LiBiS2 (P4/mmm) ((001) in-plane biaxial strain of +0.75%) was studied in DFT-PBE, where its energy relative to the unstrained cell equals 0.918 meV/atom and its mean in-plane stress, positive in tension equals 0.999 GPa.
CdZnV2O7 (C2) was studied in DFT-PBE (remark: doubtful), where its mean electron mass equals 2.04 m_e.